Simulation summary

## Ag-Co-Al compound Ag2CoAl3 [#156]
DFT (PBEsol) results
magnetic moment: 0.15 μB per atom

## rubidium uranium fluoride RbUF6 [#148]
PBEsol+SOC results
magnetic moment: 0.10 μB per atom

## Co-Ag-Cu compound CoAg2Cu [#123]
BEEF-vdW results
magnetic moment: 0.44 μB per atom

## rubidium chromium sulfide RbCr5S8 [#12], under biaxial strain of +1% in the (001) plane
HSE06 hybrid DFT results
magnetic moment: 1.07 μB per atom

## Fe2As2O7 [#12]
PBE+U results
magnetic moment: 0.00 μB per atom

## rutile vanadium(IV) oxide [#136]
r2SCAN+D3(BJ) results
magnetic moment: 0.33 μB per atom

## CrLaCl2F4 [#139], opposite spins on successive (101) layers
PBEsol+U results
magnetic moment: 0.00 μB per atom

## Co-Ni-Ag compound Co4NiAg3 [#166], lattice fixed to that of Co4NiCu3
DFT (PBEsol) results
magnetic moment: 0.84 μB per atom

## Sc-Mn-Pd compound ScMnPd4 [#216]
r2SCAN meta-GGA results
magnetic moment: 0.83 μB per atom

## potassium iron selenide KFeSe2 [#15], under biaxial strain of -0.75% in the (001) plane
r2SCAN meta-GGA results
magnetic moment: 0.00 μB per atom

## Mn2CSb [#194]
HSE06 hybrid DFT results
magnetic moment: 2.02 μB per atom

## Ir-Co compound Ir3Co [#139], -1% [001] uniaxial strain
HSE12s results
magnetic moment: 0.73 μB per atom

## Fe3Ir2Pt4Ni3 [P2/m]
r2SCAN meta-GGA results
magnetic moment: 1.31 μB per atom

## chromium rhodium telluride CrRh2Te4 [#12], under biaxial strain of -1% in the (100) plane
DFT (PBEsol) results
magnetic moment: 0.42 μB per atom

## CrGaInScO6 [#146]
DFT (PBEsol) results
magnetic moment: 0.30 μB per atom

## CoNi2Ag3Al6 [Pm]
HSE06 hybrid DFT results
magnetic moment: 0.11 μB per atom

## Fe6PtPd [Fm-3m]
r2SCAN meta-GGA results
magnetic moment: 2.33 μB per atom

## MnNi5 [P-62m], -2.25% biaxial strain in the (0001) plane, other dimensions held
mBEEF results
magnetic moment: 1.13 μB per atom

## Ru-Ni-Pt-Pd compound RuNi2Pt2Pd [#123]
r2SCAN meta-GGA results
remark: doubtful: the cells may be in different spin or electronic states, so their differences needn't come from the stated change
magnetic moment: 0.28 μB per atom

## Gd2BiO2 [I4/mmm], -2% biaxial strain in the (001) plane
r2SCAN meta-GGA results
magnetic moment: 2.80 μB per atom

## potassium nickel oxide K4NiO4 [#12], lattice fixed to that of Rb4NiO4
SCAN+rVV10 results
magnetic moment: 0.22 μB per atom

## chromium mercury oxide CrHgO2 [#166], lattice fixed to that of CrZnO2
TM results
magnetic moment: 0.61 μB per atom

## Mg6MnO8 [Fm-3m], +1% uniaxial strain along [001]
BEEF-vdW results
magnetic moment: 0.20 μB per atom

## Co-Pd compound Co7Pd [#187], under biaxial strain of -0.5% in the (10-10) plane
r2SCAN meta-GGA results
magnetic moment: 1.61 μB per atom